Computed values

[DFT (PBEsol)] Ni3CoSi8 (Cmmm), neutral Si vacancy (next to 2 Co, 2 Ni and 6 Si), supercell size: 24 atoms: near-Fermi-level density of states (DOS, window half-width ≈ 0.4 eV) = 0.279 states/eV per atom
[r2SCAN meta-GGA] anti-ThCr2Si2-type BiLa2O2, Pb replacing Bi, 1/5 substitution: near-Fermi-level density of states (DOS, window half-width ≈ 0.4 eV) = 0.200 states/eV per atom
[r2SCAN meta-GGA] CdGeAs2 (cadmium germanium diarsenide) (Amm2): near-Fermi-level density of states (DOS, window half-width ≈ 0.4 eV) = 0.255 states/eV per atom
[r2SCAN meta-GGA] Sn4As3 (R-3m), neutral As vacancy (site 1 of 2), supercell size: 28 atoms: near-Fermi-level density of states (DOS, window half-width ≈ 0.4 eV) = 0.305 states/eV per atom
[DFT-LDA] Sn2Ge5Si (R3m), Bi replacing Sn (next to 4 Ge), 12.5% Bi doping: near-Fermi-level density of states (DOS, window half-width ≈ 0.4 eV) = 0.120 states/eV per atom
[r2SCAN meta-GGA] zincblende gallium bismide, S replacing Bi, 1/16 substitution: near-Fermi-level density of states (DOS, window half-width ≈ 0.4 eV) = 0.149 states/eV per atom
[DFT (PBE)] MoReS2Te2 (Imm2): near-Fermi-level density of states (DOS, window half-width ≈ 0.4 eV) = 0.408 states/eV per atom
[r2SCAN meta-GGA] NbTa5N6 (P-62m): near-Fermi-level density of states (DOS, window half-width ≈ 0.4 eV) = 0.097 states/eV per atom
[LDA (VWN)] LiSr3 (Fm-3m): near-Fermi-level density of states (DOS, window half-width ≈ 0.4 eV) = 1.120 states/eV per atom
[r2SCAN meta-GGA] NbTaO4 (Pmmm): near-Fermi-level density of states (DOS, window half-width ≈ 0.4 eV) = 0.375 states/eV per atom
[DFT-LDA] Ti3WO8 (Cmmm), neutral O vacancy (site 2 of 3), supercell size: 24 atoms (remark: doubtful): near-Fermi-level density of states (DOS, window half-width ≈ 0.4 eV) = 0.500 states/eV per atom
[GFN1-xTB (tight binding)] MoZrS4 (Pmma), neutral S-on-Mo antisite, supercell size: 24 atoms (remark: doubtful: it relaxed to a cell whose proportions differ from the given one's by over 8%): near-Fermi-level density of states (DOS, window half-width ≈ 0.4 eV) = 0.477 states/eV per atom
[PW91] NiTiSi2 (P4/mmm): near-Fermi-level density of states (DOS, window half-width ≈ 0.4 eV) = 0.508 states/eV per atom
[DFT-LDA] face-centered cubic lanthanum metal: near-Fermi-level density of states (DOS, window half-width ≈ 0.4 eV) = 1.541 states/eV per atom
[DFT (PBE)] NiPdSi (P31m), neutral Pd-on-Ni antisite, supercell size: 27 atoms: near-Fermi-level density of states (DOS, window half-width ≈ 0.4 eV) = 0.248 states/eV per atom
[DFT (PBEsol)] NbZr2CN2 (Imm2), Cl replacing N (site 2 of 2), 1/10 substitution (remark: doubtful: it relaxed to a cell whose proportions differ from the given one's by over 8%): near-Fermi-level density of states (DOS, window half-width ≈ 0.4 eV) = 0.368 states/eV per atom